## thermally activated ALD of rhodium on Rh(111) with [RhCp(η4-butadiene)] in the first half-cycle and O2 in the second, doses: 10 Pa for 2 s then 100 Pa for 10 s, with 5 s purges
a mean-field microkinetic model on r2SCAN+rVV10//rev-vdW-DF2 (worse than guessing on published processes) results
remark: this model missed its lab check; the precursor already loosens a ligand as it lands; the model has no sink for the precursor's carbon, so any that stays limits growth; no sign that the precursor is stable; the slab's lower magnetic state isn't used
ALD process window, max. temperature (50–400 °C scanned): 400 °C

## 4H-SiC(0001), with one H on each top Si atom, etch step (*C)3SiF + HF(g) + H2O(g) → (*C)2SiF2 + *CH + H2O(g) (HF breaking the Si-C back bond, with H2O as the proton's relay), 0.98 nm² cell
rev-vdW-DF2//r2SCAN+rVV10 results
remark: r2SCAN+rVV10 missed its lab check on barriers; on the hexagonally stacked one of this polytype's two terraces; the saddle covers only part of the step
reaction barrier measured from the adsorbed initial state: 2.97 eV
energy of the transition state with respect to the infinitely separated reactants: 2.25 eV
backward barrier from the surface-bound products: 1.53 eV
overall reaction barrier, taken as the greatest climb from any state to a later one on the energy profile including desorption: 2.97 eV

## hafnium dioxide (space group P2_1/c), baddeleyite-type, a < b < c setting, β = 100°, uniaxial strain ⊥ (010), no lateral cell relaxation
r²SCAN results
lowest phonon frequency at 7.5% tensile strain (small-supercell wavevectors, translational modes excluded, negative if imaginary): 2.41 THz

## N vacancy with added 2 F near the interface of Al2O3 on GaN(0001), Ga-face GaN(0001)/Al2O3, interface no. 1, 1.5 Å on the GaN side
HSE06 results
remark: one site in one model; the defect moves or rebonds away from this site; includes a wider rearrangement of the stack; not checked against measurements
binding energy (positive if bound) relative to 2 separate atoms of interstitial F 5.1 Å into the GaN (Fermi level at the VBM of GaN): 4.71 eV
binding energy (positive if bound) relative to 2 separate atoms of interstitial F 5.1 Å into the GaN (Fermi level at mid-gap of GaN): 7.69 eV
binding energy (positive if bound) relative to 2 separate atoms of interstitial F 5.1 Å into the GaN (Fermi level at the CBM of GaN): 4.48 eV

## gaseous SiEt3, name: triethylsilicon
ωB97M-V without VV10//ωB97X-D3(BJ) results
remark: not checked against measurements
electronic contribution to the mean static polarizability: 16.1 Å3

## Ge-doped GaAs (F-43m, 3.4×10²⁰ cm⁻³, 1.56% of Ga sites substituted), periodic dopants in the neutral charge state, lattice vectors of the r2SCAN-relaxed undoped host, spin-orbit effects omitted
LAK on r2SCAN geometries results
remark: the same calculation in HSE06 missed its lab check
increase in the optical gap ΔEg,opt (undoped host, rigid bands, equal electron density): 0.524 eV
electron effective mass from the plasma frequency (undoped host, rigid bands, same n): 0.191 m₀
unscreened plasma energy Ep for an equal density of conduction electrons in the frozen band structure of the undoped crystal: 1.58 eV

## molybdenum (space group Im-3m), suspended (111)-oriented film, 0.73 nm in thickness,, thickness: 8 atomic layers, top-side adsorbate: ordered N at 5.8 atoms/nm², temperature: 300 K, transport direction: [10-1]
RPBE on rescaled r2SCAN geometries results
remark: not checked against measurements
conductance per unit width in the ballistic limit: 3.69 G₀/nm
ballistic conductance normalised to cross-sectional area: 0.390 ×10¹⁵ S/m²
ballistic conductance per area normalized to the bulk value: 0.334
fraction of bulk conductivity at the same constant scattering time: 0.0908
ballistic conductance ratio G/G_clean (same crystallographic direction): 0.517

## the gas-phase ion-pair formation e⁻ + RhCp(chd) → Rh(chd)⁺ + Cp⁻ + e⁻, chd: 1,3-cyclohexadiene
B2GP-PLYP-D3(BJ)//ωB97X-D3(BJ) results
remark: not checked against measurements
thermodynamic energy threshold E_thr at 0 K: 8.72 eV

## interstitial oxygen in amorphous indium gallium oxide (In:Ga = 2:1), site relaxing to a peroxide at q = 0, first O: d(O–In) = 2.26, 2.35 Å, second O: d(O–Ga) = 1.93 Å, d(O–In) = 2.21, 2.40 Å
DD-PBE0 results
remark: a learned potential made the glass; not checked against measurements, and a related check on crystals missed; a single hole may be bound too weakly; one site in one model; includes a lasting rearrangement of the glass
E_CBM - E(-/2-): 1.68 eV
E(-/2-) - E_VBM: 1.66 eV

## gas-phase reaction InCl2(NHEt) → InCl2 + NHEt
ωB97M(2)//PBE0-D3(BJ) results
remark: not checked against measurements
DH_298 (bond dissociation enthalpy): 267.1 kJ mol⁻¹

## 2H-molybdenum(IV) selenide, Cl replacing Se (ClSe)
r2SCAN+rVV10 with HSE06 band edges results
remark: not converged with the cell's size; a charge may not be stable; this method missed its lab check
E(0/-) - E_VBM: 1.34 eV
E_CBM - E(0/-): 0.05 eV

## the reaction Mo(NH3)(CO)* → Mo(NH3)* + CO* on Mo/N-terminated β-Mo2N(001)
RPBE//rev-vdW-DF2 results
remark: this method puts whole depositions too far uphill
reaction energy at infinite separation of the adsorbed species: 0.29 eV

## amorphous Al2O3 with 7.2 OH per nm², hexafluoroacetylacetone (enol) adsorbed, 1.11 nm² cell
transition-state theory on HSE06-D3(BJ)//r2SCAN+rVV10 results
remark: not checked against measurements; one patch of a glass that a learned potential made; the slab has a lower form
Arrhenius parameter Ea of molecular desorption at 250 °C: 1.13 eV
log10 of the first-order rate constant for molecular desorption in s⁻¹ at 150 °C: 5.5
log10 of the first-order rate constant for molecular desorption in s⁻¹ at 250 °C: 8.1
log10 of the first-order rate constant for molecular desorption in s⁻¹ at 350 °C: 9.9
log10 of the first-order rate constant for molecular desorption in s⁻¹ at 450 °C: 11.1

## amorphous InGaZnO4 generated with a cooling rate of 270 K/ps, In atom (bonded to 6 O at 2.09 to 2.35 Å), pristine structure from quench run 6
r²SCAN results
remark: such values missed their lab check, which had only other elements; a learned potential made the glass
¹¹⁵In NQCC (C_Q): 214 MHz
EFG asymmetry parameter η: 0.42

## bare Si(100) p(2×2) surface with tilted dimers, F atom (in F3S; bonded to S; F-S 1.75 Å; one of 2 alike) of reacted SF6 (split into F3S (on Si) and 3 × F (on Si)), adsorbed at a surface density of 0.85 × 10¹⁴ per cm²
PBEsol ΔSCF on r2SCAN+rVV10 geometries results
remark: not checked against measurements; other products may be lower
F 1s XPS chemical shift referenced to the F atom bonded to S in the free SF6 molecule: -5.54 eV

## the gas-phase dissociation InMe2(NSi2H6) → InMe(NSi2H6) + CH3
r2SCAN-D4//ωB97X-D3(BJ) results
remark: not checked against measurements
dissociation energy at 0 K: 2.40 eV

## nickel replacing one host atom in the outermost plane of the copper (100) surface
rev-vdW-DF2 results
remark: this method missed its lab check on pure metals; run without spin, though it may be magnetic
energy of substituting an atom from ferromagnetic solid nickel for copper, with the removed atom going to solid copper: 0.36 eV
energy of segregation from the corresponding site 5.4 Å deep to this site (negative if favorable): 0.39 eV

## Σ31 (651)[-111] symmetric tilt grain boundary in CsCl-type IrAl
r2SCAN + Landauer transport results
remark: this method missed its lab check on pure metals' clean boundaries; may not be converged
RA product: 6.47 fΩ m²
average electron reflection coefficient: 66.7 %
Landauer conductance divided by cross-sectional area: 0.1032 ×10¹⁵ S/m²

## clean Cu2O(111), ligand transfer O* + SF4 → O-SF3* + F*, which hands F to a top Cu atom (originally bonded to 1 O), simulation cell with a 1.24 nm² cross-section parallel to the surface
HSE06-D3(BJ)//r2SCAN+rVV10 results
remark: not checked against measurements; a barrierless path may exist; much of the barrier may be the way back from a partly reacted state
reaction barrier with respect to the adsorbed reactant: 0.86 eV
ETS − E_separated reactants: -0.08 eV

## gas-phase ion-pair formation e⁻ + GaMe2(vinyl) → GaMe(vinyl)⁺ + CH3⁻ + e⁻
CCSD(T)//ωB97X-D3(BJ) results
remark: not checked against measurements
thermodynamic energy threshold E_thr at 0 K: 9.27 eV

## pristine Co(0001), reaction CoCp2 → C10H9Co* + H* (by C-H scission; CoCp2 = bis(cyclopentadienyl)cobalt) at a full inhibitor layer of acetylacetone (enol) (bound by Hacac → C5H7O2* + ½ H2; 2.7 per nm²), cell footprint 1.47 nm²
optB88-vdW//r2SCAN+rVV10 results
remark: not checked against measurements; the inhibitors move aside, over an unknown barrier
energy of the transition state with respect to the separated reactants: 1.73 eV
energy barrier with respect to the adsorbed state: 2.50 eV
change in transition-state energy on inhibition, inhibited minus uninhibited, most favourable site on each surface: 2.75 eV

## P-4m2 Si3Ge doped with 1.5×10²¹ cm⁻³ Al (4.17% of the Si sites), ordered alloy, periodic array of neutral dopants, site beside 2 Si and 2 Ge, at the undoped r2SCAN lattice, site symmetry mm2, no spin-orbit coupling
r²SCAN results
remark: the same calculation in HSE06 missed its lab check; another form is close in energy, and other methods may prefer it
hole optical mass from rigid-band filling of the pure host to the same carrier concentration: 0.373 m₀
unscreened ħω_p (undoped host, rigid bands, same hole concentration): 2.36 eV

## a-In–Ga–Zn–O with cation ratio In:Ga:Zn = 4:1:1, In atom (bonded to 5 O at 2.06 to 2.22 Å), pristine structure from quench run 3
r²SCAN results
remark: such values missed their lab check, which had only other elements; a learned potential made the glass
¹¹⁵In NQCC (C_Q): -157 MHz
EFG asymmetry parameter η: 0.48

## adsorbed Mo monomer at a type-B step (triangular microfacet) on Au(111)
r2SCAN+rVV10 results
remark: this method missed its lab check on barriers; the adatom is metastable, as it's lower once it enters or rearranges the surface
terrace migration energy for hopping, upper terrace: 0.076 eV
hop barrier for an adatom attached at the step's foot, moving along the step: 0.413 eV
energy barrier for an adatom at the upper step edge to hop down to the lower terrace: 0.403 eV
step-edge (Ehrlich–Schwoebel) barrier for interlayer hopping, descent saddle minus terrace saddle: 0.341 eV
downhill exchange barrier at the step, from the upper edge: 0.054 eV
additional step-edge barrier for exchange descent, taken as descent saddle energy minus terrace saddle energy: -0.007 eV

## In-Zn-O in the amorphous phase (In:Zn at. ratio 1:3), Zn atom (bonded to 4 O; 3.12 Å from the defect) at an O vacancy holding one H (charge -1; as H on metal; the missing O was bonded to 1 In and 3 Zn; nearest metals Zn at 2.0 Å, Zn at 2.1 Å, Zn at 2.4 Å, In at 2.5 Å and Zn at 3.1 Å)
LAK on r2SCAN geometries results
remark: such values missed their lab check; a learned potential made the glass; it may ionize in a larger cell; metals trap two of the electrons, and in HSE06 such forms are almost never as stable as charge +1; includes a lasting rearrangement of the glass; the sign means little, as η is near 1
⁶⁷Zn quadrupolar coupling constant C_Q: -17.0 MHz

## amorphous Si3N4 with 4.3 NH2 and 4.3 NH per nm², reaction [C5H7O2]* + WCl5 → Cl* + [C5H7O2]WCl4 at a full inhibitor layer of acetylacetone (enol) (bound by Hacac + NH2* → C5H7O2* + NH3; 3.4 per nm²), 1.16 nm² cell
r2SCAN+rVV10 results
remark: not checked against measurements; its edge-sharing tetrahedra may be unusually reactive; one patch of a glass that a learned potential made; the slab has a lower form
energy of the adsorbed products relative to the separated reactants: 0.09 eV
reaction energy including product desorption, relative to the separated reactants: -0.99 eV

## a-In–Ga–Zn–O with cation ratio In:Ga:Zn = 1:3:2, Ga atom (neighbours O at 1.77, 1.80 and 1.88 Å; nearest metal Ga at 2.87 Å; 1.7 Å from the defect) at an O vacancy (charge +1; the missing O was bonded to 3 Ga; nearest metals Ga at 1.7 Å, Ga at 1.9 Å, Ga at 2.2 Å, Ga at 3.4 Å and Ga at 3.5 Å)
r²SCAN results
remark: not checked against measurements; a learned potential made the glass; this method's Ga and In couplings were 30 to 70% too small in two measured radicals; the isotropic part lacks core polarization; this form is never the stable one in HSE06
isotropic hyperfine parameter for ⁶⁹Ga: 361 MHz
smallest-magnitude principal value of the ⁶⁹Ga hyperfine tensor: 324 MHz
intermediate-magnitude ⁶⁹Ga A-tensor principal component: 327 MHz
largest-magnitude ⁶⁹Ga A-tensor principal component: 433 MHz

## β-gallia (space group C2/m), Cu replacing Ga (CuGa), ground-state structure at each charge state q
r²SCAN results
remark: not checked against measurements
relaxation volume in charge state 0: -0.8 Å3

## intermediate species in the vapor-phase ligand exchange of AlF3 with AlI3 producing AlF2I and AlFI2, 2S+1 = 1, both reactant-side and product-side bonds present
ωB97X-D3(BJ) results
entropy relative to the separated reactants at 298 K and 1 bar: -159.2 J/(mol K)
Hirshfeld charge of the first reactant fragment: -0.15 e

## ordered Hf0.5Zr0.5O2 (space group Pc), Fe replacing Hf (FeHf), polar orthorhombic phase, Hf and Zr in alternate (001) planes, charge +2, spin 2, about C1 symmetry, nucleus: O with 1 Fe at 1.88 Å, 1 Hf at 2.16 Å and 1 Zr at 2.33 Å, 1.88 Å from the atom with the most spin
HSE06 results
remark: a lower, rearranged state exists; the ground state is unsure
smallest-magnitude principal value of the ¹⁷O hyperfine tensor: 1.02 MHz
intermediate-magnitude principal value of the ¹⁷O hyperfine tensor: 4.28 MHz
¹⁷O HFC principal value Aii (greatest in magnitude): -54.4 MHz
core contribution to the ¹⁷O Fermi contact term: 15.1 MHz

## the reaction SiH2Cl2* → SiH2Cl* + Cl* on Si-terminated HfSi(210) (axes b < c < a)
RPBE//rev-vdW-DF2 results
remark: not checked against measurements
reaction energy at infinite separation of the adsorbed species: -0.63 eV

## wurtzite aluminium nitride, B replacing N (BN), B shifted off its lattice site (interstitial-like, adjacent vacancy), net defect charge +4, no phonon scattering by carriers, direction-averaged
PBEsol (partly with r2SCAN force constants) + T-matrix and Boltzmann transport results
remark: the same calculation in r2SCAN missed its lab check on dopants that give free carriers; the defect's scattering is probably a little low
defect concentration nd that lowers κL by 10% at room temperature: 2.5e+18 per cm³
defect concentration nd that lowers κL by 50% at room temperature: 3.4e+19 per cm³